Task: estimate the r2SCAN result for Sr8AuGa2 (space group C2/m, no. 12).
Answer: electric field gradient V_zz at Ga -4.91 ×10²¹ V/m², electric field gradient asymmetry η at the gallium nucleus 0.70, magnitude of the Ga quadrupole coupling constant 20.3 MHz and highest ν_NQR(Ga) 10.9 MHz

Q: What does r2SCAN+rVV10 give for CaCuBi (space group P63/mmc)?
A: The electric field gradient V_zz at Ca is 0.02 ×10²¹ V/m², the electric field gradient V_zz at Cu is 5.64 ×10²¹ V/m², the electric field gradient asymmetry η at the copper nucleus is 0.00, the magnitude of the Cu quadrupole coupling constant is 30.0 MHz, the highest ν_NQR(Cu) is 15.0 MHz and the electric field gradient V_zz at Bi is -14.4 ×10²¹ V/m².

Q: What does r2SCAN+rVV10 give for Rb2TiI4Br2 (space group C2/m, no. 12)?
A: The electric field gradient V_zz at Br is 17.3 ×10²¹ V/m², the electric field gradient asymmetry η at the bromine nucleus is 0.25, the magnitude of the Br quadrupole coupling constant is 129 MHz and the highest ν_NQR(Br) is 65.3 MHz.

Task: estimate the r2SCAN result for SrMg2Au2 (space group P4/mmm, no. 123).
Answer: electric field gradient V_zz at Sr 2.72 ×10²¹ V/m², electric field gradient asymmetry η at the strontium nucleus 0.00, magnitude of the Sr quadrupole coupling constant 20.1 MHz, highest ν_NQR(Sr) 3.35 MHz, electric field gradient V_zz at Mg 1.35 ×10²¹ V/m² and electric field gradient asymmetry η at the magnesium nucleus 0.57

Q: What does r2SCAN give for Mg2PtAu4 (space group I4/mmm, no. 139)?
A: The electric field gradient V_zz at Mg is 1.97 ×10²¹ V/m², the electric field gradient asymmetry η at the magnesium nucleus is 0.84, the magnitude of the Mg quadrupole coupling constant is 9.50 MHz and the highest ν_NQR(Mg) is 2.58 MHz.

Q: What does r2SCAN give for Y2RuAg2 (space group I4/mmm, no. 139)?
A: The electric field gradient V_zz at Y is 2.14 ×10²¹ V/m², the electric field gradient asymmetry η at the yttrium nucleus is 0.00, the electric field gradient V_zz at Ru is 1.57 ×10²¹ V/m², the electric field gradient asymmetry η at the ruthenium nucleus is 0.00, the magnitude of the Ru quadrupole coupling constant is 17.5 MHz and the highest ν_NQR(Ru) is 5.25 MHz.

Task: estimate the r2SCAN result for TaWMo (space group Fmm2).
Answer: electric field gradient V_zz at Ta 7.07 ×10²¹ V/m², electric field gradient asymmetry η at the tantalum nucleus 0.44, magnitude of the Ta quadrupole coupling constant 542 MHz, highest ν_NQR(Ta) 114 MHz, electric field gradient V_zz at W -4.12 ×10²¹ V/m² and electric field gradient asymmetry η at the tungsten nucleus 0.09

Task: estimate the r2SCAN result for Zr2Mn3Ni4 (space group C2/m, no. 12).
Answer: electric field gradient V_zz at Zr 4.66 ×10²¹ V/m², electric field gradient asymmetry η at the zirconium nucleus 0.42, magnitude of the Zr quadrupole coupling constant 19.8 MHz, highest ν_NQR(Zr) 5.76 MHz, electric field gradient V_zz at Ni -2.97 ×10²¹ V/m² and electric field gradient asymmetry η at the nickel nucleus 0.65

Task: estimate the r2SCAN result for Ca2Zn2In (space group C2/m, no. 12).
Answer: electric field gradient V_zz at In 9.37 ×10²¹ V/m², electric field gradient asymmetry η at the indium nucleus 0.60, magnitude of the In quadrupole coupling constant 175 MHz and highest ν_NQR(In) 28.3 MHz

Q: What does r2SCAN give for Ag5Pb2O6 (space group P-31m, no. 162)?
A: The electric field gradient V_zz at Pb is 4.79 ×10²¹ V/m², the electric field gradient asymmetry η at the lead nucleus is 0.00, the electric field gradient V_zz at O is -5.05 ×10²¹ V/m², the electric field gradient asymmetry η at the oxygen nucleus is 0.03, the magnitude of the O quadrupole coupling constant is 3.13 MHz and the highest ν_NQR(O) is 0.938 MHz.

Q: What does r2SCAN give for Ni3Ga (space group I4/mmm, no. 139)?
A: The electric field gradient V_zz at Ga is -0.42 ×10²¹ V/m², the electric field gradient asymmetry η at the gallium nucleus is 0.00, the magnitude of the Ga quadrupole coupling constant is 1.74 MHz and the highest ν_NQR(Ga) is 0.871 MHz.

Task: estimate the r2SCAN+rVV10 result for PbCd5Cl12 (space group C2/m, no. 12).
Answer: electric field gradient V_zz at Pb 8.40 ×10²¹ V/m² and electric field gradient asymmetry η at the lead nucleus 0.01

Task: estimate the r2SCAN result for YZr2Cu (space group Immm).
Answer: electric field gradient V_zz at Cu 1.05 ×10²¹ V/m², electric field gradient asymmetry η at the copper nucleus 0.07, magnitude of the Cu quadrupole coupling constant 5.60 MHz and highest ν_NQR(Cu) 2.80 MHz

Q: What does r2SCAN give for TiVC2 (space group R-3m, no. 166)?
A: The electric field gradient V_zz at Ti is 0.90 ×10²¹ V/m², the electric field gradient asymmetry η at the titanium nucleus is 0.00, the magnitude of the Ti quadrupole coupling constant is 5.38 MHz, the highest ν_NQR(Ti) is 1.15 MHz, the electric field gradient V_zz at V is -1.38 ×10²¹ V/m² and the electric field gradient asymmetry η at the vanadium nucleus is 0.00.

Q: What does r2SCAN+rVV10 give for C16H18O8Zn (space group C2, no. 5)?
A: The electric field gradient V_zz at Zn is 6.82 ×10²¹ V/m², the electric field gradient asymmetry η at the zinc nucleus is 0.10, the magnitude of the Zn quadrupole coupling constant is 20.1 MHz and the highest ν_NQR(Zn) is 6.03 MHz.

Task: estimate the r2SCAN result for Cu2AuAsS4 (space group I-42m, no. 121).
Answer: electric field gradient V_zz at Cu -1.30 ×10²¹ V/m², electric field gradient asymmetry η at the copper nucleus 0.00, magnitude of the Cu quadrupole coupling constant 6.94 MHz, highest ν_NQR(Cu) 3.47 MHz, electric field gradient V_zz at As 0.03 ×10²¹ V/m² and electric field gradient V_zz at S 17.7 ×10²¹ V/m²

Task: estimate the r2SCAN result for Rh2PdGa2 (space group P4/mbm).
Answer: electric field gradient V_zz at Ga -2.90 ×10²¹ V/m², electric field gradient asymmetry η at the gallium nucleus 0.74, magnitude of the Ga quadrupole coupling constant 12.0 MHz and highest ν_NQR(Ga) 6.51 MHz

Q: What does r2SCAN give for NbCoRhIr (space group Pmmm, no. 47)?
A: The electric field gradient V_zz at Nb is 2.47 ×10²¹ V/m², the electric field gradient asymmetry η at the niobium nucleus is 0.36, the magnitude of the Nb quadrupole coupling constant is 19.1 MHz, the highest ν_NQR(Nb) is 3.15 MHz, the electric field gradient V_zz at Co is -3.81 ×10²¹ V/m² and the electric field gradient asymmetry η at the cobalt nucleus is 0.63.

Q: What does r2SCAN give for Mg8NiIr2 (space group C2/m, no. 12)?
A: The electric field gradient V_zz at Ni is 1.63 ×10²¹ V/m², the electric field gradient asymmetry η at the nickel nucleus is 0.43, the magnitude of the Ni quadrupole coupling constant is 6.37 MHz and the highest ν_NQR(Ni) is 3.28 MHz.

Q: What does r2SCAN give for MgPd2Cu (space group I4/mmm)?
A: The electric field gradient V_zz at Mg is -0.04 ×10²¹ V/m², the electric field gradient V_zz at Cu is -0.32 ×10²¹ V/m², the electric field gradient asymmetry η at the copper nucleus is 0.00, the magnitude of the Cu quadrupole coupling constant is 1.71 MHz and the highest ν_NQR(Cu) is 0.856 MHz.

Q: What does r2SCAN give for CaAg2P2 (space group I4/mmm, no. 139)?
A: The electric field gradient V_zz at P is 9.12 ×10²¹ V/m² and the electric field gradient asymmetry η at the phosphorus nucleus is 0.00.

Q: What does r2SCAN give for SrRh2InSn (space group P4/nmm, no. 129)?
A: The electric field gradient V_zz at Sr is 1.74 ×10²¹ V/m², the electric field gradient asymmetry η at the strontium nucleus is 0.00, the magnitude of the Sr quadrupole coupling constant is 12.8 MHz, the highest ν_NQR(Sr) is 2.14 MHz, the electric field gradient V_zz at In is -0.74 ×10²¹ V/m² and the electric field gradient asymmetry η at the indium nucleus is 0.01.

Task: estimate the r2SCAN result for KTeF5 (space group Pbcm, no. 57).
Answer: electric field gradient V_zz at K -0.44 ×10²¹ V/m², electric field gradient asymmetry η at the potassium nucleus 0.22, magnitude of the K quadrupole coupling constant 0.637 MHz, highest ν_NQR(K) 0.321 MHz, electric field gradient V_zz at Te -41.2 ×10²¹ V/m² and electric field gradient asymmetry η at the tellurium nucleus 0.06

Task: estimate the r2SCAN result for W2Mn3Fe (space group P63/mmc).
Answer: electric field gradient V_zz at Fe -2.14 ×10²¹ V/m² and electric field gradient asymmetry η at the iron nucleus 0.96

Task: estimate the r2SCAN result for BaPd2H4 (space group I41/a, no. 88).
Answer: electric field gradient V_zz at Ba 4.10 ×10²¹ V/m², electric field gradient asymmetry η at the barium nucleus 0.00, magnitude of the Ba quadrupole coupling constant 23.4 MHz, highest ν_NQR(Ba) 11.7 MHz, electric field gradient V_zz at Pd 7.75 ×10²¹ V/m² and electric field gradient asymmetry η at the palladium nucleus 0.15

Task: estimate the r2SCAN+rVV10 result for Cs2GeCl4 (space group I4/mmm).
Answer: electric field gradient V_zz at Cs -1.20 ×10²¹ V/m², electric field gradient asymmetry η at the cesium nucleus 0.00, magnitude of the Cs quadrupole coupling constant 0.099 MHz, highest ν_NQR(Cs) 0.021 MHz, electric field gradient V_zz at Ge 0.027 ×10²¹ V/m² and electric field gradient asymmetry η at the germanium nucleus 0.00

Q: What does r2SCAN+rVV10 give for C16H10N4O4PbS2 (space group P2/c, no. 13)?
A: The electric field gradient V_zz at Pb is -33.2 ×10²¹ V/m², the electric field gradient asymmetry η at the lead nucleus is 0.75, the electric field gradient V_zz at S is -18.3 ×10²¹ V/m², the electric field gradient asymmetry η at the sulfur nucleus is 0.92, the magnitude of the S quadrupole coupling constant is 30.7 MHz and the highest ν_NQR(S) is 17.4 MHz.

Task: estimate the r2SCAN+U result for PbInNpBr6 (space group P-31c, no. 163).
Answer: electric field gradient V_zz at Br -11.5 ×10²¹ V/m², electric field gradient asymmetry η at the bromine nucleus 0.45, magnitude of the Br quadrupole coupling constant 85.6 MHz and highest ν_NQR(Br) 44.2 MHz

Task: estimate the r2SCAN result for BaLa2Ni9 (space group R-3m, no. 166).
Answer: electric field gradient V_zz at Ba 14.2 ×10²¹ V/m², electric field gradient asymmetry η at the barium nucleus 0.00, magnitude of the Ba quadrupole coupling constant 81.1 MHz, highest ν_NQR(Ba) 40.6 MHz, electric field gradient V_zz at La 1.45 ×10²¹ V/m² and electric field gradient asymmetry η at the lanthanum nucleus 0.00

Task: estimate the r2SCAN result for Hf2Ru5GaSi2 (space group P4/mbm, no. 127).
Answer: electric field gradient V_zz at Hf 11.4 ×10²¹ V/m², electric field gradient asymmetry η at the hafnium nucleus 0.98, magnitude of the Hf quadrupole coupling constant 932 MHz, highest ν_NQR(Hf) 179 MHz, electric field gradient V_zz at Ga 3.56 ×10²¹ V/m² and electric field gradient asymmetry η at the gallium nucleus 0.00

Q: What does r2SCAN give for SrCuP2O7 (space group P21/c, no. 14)?
A: The electric field gradient V_zz at Sr is -3.37 ×10²¹ V/m², the electric field gradient asymmetry η at the strontium nucleus is 0.47, the magnitude of the Sr quadrupole coupling constant is 24.9 MHz, the highest ν_NQR(Sr) is 4.07 MHz, the electric field gradient V_zz at Cu is -15.2 ×10²¹ V/m² and the electric field gradient asymmetry η at the copper nucleus is 0.01.

Q: What does r2SCAN give for Sc6Mg2CN (space group Fm-3m, no. 225)?
A: The electric field gradient V_zz at N is 0.00 ×10²¹ V/m².